Computed values

crystal	case	functional	remark	result
clean Cu(111)	reaction C4H10N* + H2O → BuNH2 + OH* at a full inhibitor layer of butylamine (bound by BuNH2 → C4H10N* + ½ H2; 6.1 per nm²), 1.48 nm² periodic slab model	rev-vdW-DF2//r2SCAN+rVV10	r2SCAN+rVV10 missed its lab check on layers' densities and losses	final-state energy with products adsorbed, relative to reactants at infinite separation -0.26 eV; ΔE, separated reactants → separated products 0.31 eV; E_des of the gaseous product 0.56 eV
reaction BN(C(CH3)(NCH(CH3)2))(CH(CH3)2)* → iPr-amd* + B* on Co(0001)	iPr-amd: N,N'-diisopropylacetamidinate	rev-vdW-DF2	not checked against measurements	reaction energy E_rxn, non-interacting separate adsorbates 1.26 eV
clean Mo(110)	reaction BuSH → SBu* + H* (by S-H scission; BuSH = butanethiol), 1.12 nm² periodic slab model	r2SCAN+rVV10	not checked against measurements	final-state energy with products adsorbed, relative to reactants at infinite separation -3.78 eV
H-transfer step from adsorbed Ru(C₂H₅)F₄ to the Ru(0001) surface, Ru(C₂H₅)F₄* → Ru(C₂H₄)F₄* + H*	-	RPBE//rev-vdW-DF2	this method puts whole depositions too far uphill	reaction energy E_rxn, non-interacting separate adsorbates -0.33 eV
reaction Ti(cyclo[CCHCHCHCHCH])* → Ti* + cyclo[CCHCHCHCHCH]* on Si-terminated TiSi(210) (axes b < c < a)	-	r2SCAN+rVV10//rev-vdW-DF2	this method puts whole depositions too far uphill	reaction energy E_rxn, non-interacting separate adsorbates 1.89 eV
hydrogenated amorphous silicon carbonitride (SiCN:H) with 39% H (modelled as Si36N22C28H54)	reaction Si-H + CH3OH → Si-OCH3 + H2 of one molecule with one Si-H bond, at one 1.5 Å bond picked for a low transition state, with the attacked Si bonded to 2 H, 1 N and 1 C, and the leaving H to 1 Si	rev-vdW-DF2 on r2SCAN+rVV10 geometries	the same calculation in r2SCAN+rVV10 missed its lab check on reaction energies; the glass is a bond-switching model	final-state energy relative to the free reactant molecule and pristine glass (by-product in the gas phase, negative if exoergic) -1.06 eV
cyclo[C(CH₂CH₃)(SiH)CHCHCHCH]* → EtCp* + SiH* on Ni/Si-terminated NiSi(111)	-	RPBE//rev-vdW-DF2	not checked against measurements; the surface itself rearranges	reaction energy E_rxn, non-interacting separate adsorbates -0.80 eV
methylated amorphous SiO2 (a model of SiOCH), with 2.8 Si-CH3 and 1.4 OH per nm²	reaction O-[C4H12NSi]* + MoO2Cl2 → O-MoOCl2(O[C4H12NSi])* at a full inhibitor layer of bis(dimethylamino)dimethylsilane (bound by SiMe2(NMe2)2 + H* → SiC4H12N* + C2H7N; 0.7 per nm²), 1.45 nm² cell	HSE06-D3(BJ)//r2SCAN+rVV10	not checked against measurements; one patch of a glass that a learned potential made; the slab may have a lower form	final-state energy with products adsorbed, relative to reactants at infinite separation -0.30 eV
Langmuir–Hinshelwood step cyclo[CCHCHCHCHCH](a) + O(a) → cyclo[CCCHCHCHCH](a) + OH(a) over Ir(111)	-	RPBE//rev-vdW-DF2	not checked against measurements	reaction energy E_rxn, non-interacting separate adsorbates -0.05 eV
reaction CH₃NH* → CH₃* + NH* on Si-terminated MnP-type RhSi(011) (axes b < a < c)	-	r2SCAN+rVV10//rev-vdW-DF2	not checked against measurements	reaction energy E_rxn, non-interacting separate adsorbates 0.47 eV
elementary step CH₂CH* + * → CH₂* + CH* on Al-terminated Al₃Ta(110)	-	optB88-vdW//rev-vdW-DF2	not checked against measurements	reaction energy E_rxn, non-interacting separate adsorbates -0.01 eV
reaction Ta((CH3)3CN)(N(CH3)2)3(NH3)* → Ta((CH3)3CN)(N(CH3)2)3* + NH3* on N-terminated ε-TaN(10-11)	-	r2SCAN+rVV10//rev-vdW-DF2	this method puts whole depositions too far uphill	reaction energy E_rxn, non-interacting separate adsorbates -1.70 eV
H loss from NH₃* to give NH₂* and H* on the Si-terminated (210) facet of HfSi (axis convention b < c < a)	-	r2SCAN+rVV10//rev-vdW-DF2	not checked against measurements	reaction energy E_rxn, non-interacting separate adsorbates 0.30 eV
elementary step CH₃NCH₂* + * → CH₃N* + CH₂* on Si-terminated CoSi₂(111)	-	RPBE//rev-vdW-DF2	not checked against measurements	reaction energy E_rxn, non-interacting separate adsorbates 0.16 eV
ZrO2 glass	reaction Zr-O + H2O → Zr-OH + H-O of one molecule with one Zr-O bond, local geometry of one site selected for a low transition state: Zr–O 1.99 Å, Zr–O–Zr 119°, 6 O nearest neighbours at the attacked Zr, 2 Zr at the leaving O	PBE0-D3(BJ) on r2SCAN+rVV10 geometries	the same calculation in r2SCAN+rVV10 missed its lab check on reaction energies; a learned potential made the glass; other bonds change too; the search is unsure in glasses with a metal; the attacked bond doesn't fully break	ΔE_r with respect to the isolated gas molecule and the empty glass host (exothermic if < 0) -0.52 eV
a-Si₃N₄ with 4.3 NH₂/nm² and 4.3 NH/nm²	reaction NH2* + imidazole → N2C3H3* + NH3, 1.16 nm² periodic slab model	ωB97M-V//r2SCAN+rVV10	not checked against measurements; its edge-sharing tetrahedra may be unusually reactive; one patch of a glass that a learned potential made; other bonds change too; the slab has a lower form	final-state energy with products adsorbed, relative to reactants at infinite separation -0.66 eV; ΔE, separated reactants → separated products -0.47 eV; E_des of the gaseous product 0.19 eV
reaction between adsorbed cyclopentadienyl and an adsorbed oxygen atom on rhodium (211) giving cyclo[CCHCHCHCH] and OH (both adsorbed)	-	RPBE//rev-vdW-DF2	not checked against measurements	reaction energy E_rxn, non-interacting separate adsorbates 0.39 eV
Si₃₂P₄O₇₄ model of phosphosilicate glass with one phosphorus atom per eight silicon atoms	reaction P-O + HCl → P-Cl + H-O of one molecule with one P-O bond, at a single typical bond 1.57 Å long, where the attacked phosphorus has 4 P–O bonds and the leaving oxygen has 1 O–P and 1 O–Si bonds 134° apart	r2SCAN on r2SCAN+rVV10 geometries	the same calculation in r2SCAN+rVV10 missed its lab check on reaction energies; the glass is a bond-switching model	ΔE_r with respect to the isolated gas molecule and the empty glass host (exothermic if < 0) 0.74 eV
the reaction MeCpH* → (MeCp)* + H* on Pt(111)	MeCpH: 1-methylcyclopentadiene	RPBE//rev-vdW-DF2	not checked against measurements	reaction energy E_rxn, non-interacting separate adsorbates -0.02 eV
H/Si(001)-(2×1)	reaction SiHSiH3(g) + H* → SiH2(SiH3)* (insertion in a surface bond) at a surface Si atom, 2.36 nm² simulation cell	ωB97M-V//r2SCAN+rVV10	not checked against measurements; a structure isn't fully relaxed	energy change on going from the separated reactants to the product -2.79 eV
reaction Al(C2H5)(EtCp)* → Al(EtCp)* + C2H5* on Al/Co-terminated CoAl(110)	-	optB88-vdW//rev-vdW-DF2	this method puts whole depositions too far uphill; the program warned about an electronic state	reaction energy E_rxn, non-interacting separate adsorbates 0.19 eV
amorphous Ta₂O₅ with 4.7 OH/nm²	reaction BuSH → SBu* + H* (by S-H scission; BuSH = butanethiol), 1.27 nm² periodic slab model	ωB97M-V//r2SCAN+rVV10	not checked against measurements; one patch of a glass that a learned potential made; the slab has a lower form	final-state energy with products adsorbed, relative to reactants at infinite separation -0.73 eV
non-crystalline silicon oxycarbide containing 9 atom % C but no H (simulation cell Si₄₂C₁₀O₆₄)	reaction Si-O + HCl → Si-Cl + H-O of one molecule with one Si-O bond, one representative site, d(Si–O) = 1.63 Å, ∠Si–O–Si = 134°, attacked Si bound to 4 O, leaving O to 2 Si	r2SCAN on r2SCAN+rVV10 geometries	the same calculation in r2SCAN+rVV10 missed its lab check on reaction energies; the glass is a bond-switching model; the attacked bond doesn't fully break	ΔE_r with respect to the isolated gas molecule and the empty glass host (exothermic if < 0) 1.34 eV
amorphous HfO₂ with 6.7 OH/nm²	reaction [C2H5O]* + MoO2Cl2 → Cl* + [C2H5O]MoO2Cl at a full inhibitor layer of ethanol (bound by EtOH + OH* → C2H5O* + H2O; 5.9 per nm²), 1.19 nm² periodic slab model	HSE06-D3(BJ)//r2SCAN+rVV10	not checked against measurements; one patch of a glass that a learned potential made	ΔE, separated reactants → separated products -0.32 eV